DFT results

Calculations on monoclinic Ce6 P1 S2 Se3 [C2/m] with r2SCAN meta-GGA yield a DOS(EF) of 0.68 per eV per atom.
With r2SCAN meta-GGA, we obtain for hexagonal Ga3 Ta3 V2 [P6₃/mcm] a DOS(EF) of 0.45 per eV per atom.
Calculations on orthorhombic Mn1 O4 Rh1 [Cmmm] with r2SCAN+U yield a DOS(EF) of 0.30 per eV per atom.
Calculations on tetragonal Pd1 Rh1 Zn6 [P4/mmm] with r2SCAN meta-GGA yield a DOS(EF) of 0.35 per eV per atom.
With r2SCAN+rVV10, we obtain for tetragonal Au4 Bi2 In1 Sb1 [I4/mmm] a DOS(EF) of 0.46 per eV per atom.
Calculations on tetragonal Ir1 N2 Sr2 [I4/mmm] with r2SCAN meta-GGA yield a DOS(EF) of 0.47 per eV per atom.
Calculations on tetragonal Al1 Cr4 Si1 [P4/mmm] with r2SCAN meta-GGA yield a DOS(EF) of 0.43 per eV per atom.
Calculations on IrAl5 [I4/mcm] with r2SCAN meta-GGA yield a DOS(EF) of 0.26 per eV per atom.
Calculations on rhombohedral Au3 Pd3 Te8 [R3̄m] with r2SCAN+rVV10 yield a DOS(EF) of 0.59 per eV per atom.
With r2SCAN meta-GGA, we obtain for monoclinic Mg2 Pd1 Sr2 [C2/c] a DOS(EF) of 0.62 per eV per atom.
With r2SCAN meta-GGA, we obtain for Cs2Au2Tl [C2/c] a DOS(EF) of 0.35 per eV per atom.
With r2SCAN meta-GGA, we obtain for monoclinic Ir2 La2 Y3 [C2/m] a DOS(EF) of 0.97 per eV per atom.